DFT results

According to r²SCAN, Mg₄Ni₃Sn₈ intermetallic [No. 115] has a Drude plasma energy ħΩ_p of 4.82 eV, an rms Fermi velocity ⟨v_F²⟩^(1/2) of 6.32 ×10⁵ m/s, a ρλ of 14.0 ×10⁻¹⁶ Ω m², an ωp,min of 3.52 eV, a maximum plasma energy ħω_p of 5.35 eV and a product of bulk resistivity and mean free path (ρ0λ) along the optimal axis of 11.3 ×10⁻¹⁶ Ω m².
According to r²SCAN, NpMn₂ intermetallic [No. 227] has a Drude plasma energy ħΩ_p of 2.87 eV, an rms Fermi velocity ⟨v_F²⟩^(1/2) of 2.40 ×10⁵ m/s, a ρλ of 17.8 ×10⁻¹⁶ Ω m² and a transport spin polarization Pt of 41 %.